First-principles data

According to GGA-PBEsol, the step along [1-11] on the (110) surface of MoSi2 (C11b structure, unreconstructed, one layer high) (remark: the same calculation in r2SCAN+rVV10 missed its lab check; not converged with the slab's thickness or the k-mesh) has a ratio of this step's formation energy per unit length to that of the step along [1-10] of 3.31.